First-principles data

## Zr2WB4N (space group No. 166)
r2SCAN results
modulus of elasticity in shear: 198 GPa
Young modulus: 482 GPa

## BaB4O7 (space group No. 31)
r2SCAN results
modulus of elasticity in shear: 129 GPa
Young modulus: 308 GPa

## BeAlBO4 (space group No. 62)
r2SCAN results
modulus of elasticity in shear: 181 GPa
Young modulus: 437 GPa

## Fe7Al8 (space group No. 65)
r2SCAN results
modulus of elasticity in shear: 70 GPa
Young modulus: 172 GPa